Calculated properties

r2SCAN predicts that intermetallic GdNi2Al (Pmma) has a shear modulus of 47 GPa and a Young's modulus of 123 GPa.
r2SCAN predicts that HfNb3C4 (Cmmm) has a shear modulus of 211 GPa and a Young's modulus of 512 GPa.
RPBE predicts that intermetallic ThGa2(112) (I4_1/amd) (remark: on (112), with the saddle 0.32 eV below the gas) has a barrier to splitting gaseous CO2 in RPBE of 0.00 eV.
r²SCAN+rVV10 gives neodymium tritelluride (Cmcm) a formation energy of -1.2 eV per atom.
r2SCAN predicts that the barium calcium aluminum silicide BaCa2Al2Si2 (Immm) has a theoretical band gap of 0.0 eV.
r2SCAN gives the scandium magnesium oxide Sc2MgO (R-3m) a bulk modulus of 81 GPa.
r2SCAN gives Ce3GaC (Pm-3m) a density of 6.85 g/cm³, an energy above competing phases of -10 meV/atom, a cohesive energy of 4.88 eV/atom and a states at Fermi level of 0.80 per eV per atom.
the study of a defect (r²SCAN, against HSE06's band edges) gives H_i in kesterite Cu2ZnGeTe4 a defect's formation energy in mid-gap, under the growth that favours it of 1.73 eV.